an O vacancy near the interface of monoclinic HfO2(001) on amorphous SiO2, 3.4 Å into the amorphous SiO2 from interface 1, at a site bonded to 2 Si by HSE (remark: one site in one model; a metastable level; this method missed its lab check) -> defect level (+2/+1) measured from the valence band edge of monoclinic HfO2 2.62 eV, (+2/+1) charge transition level below the CBM of monoclinic HfO2 3.06 eV, Et − Ev (+2/+1), a-SiO2 3.17 eV, EC − Et (+2/+1, a-SiO2) 4.30 eV, defect level (+1/0) measured from the valence band edge of monoclinic HfO2 1.97 eV, (+1/0) charge transition level below the CBM of monoclinic HfO2 3.71 eV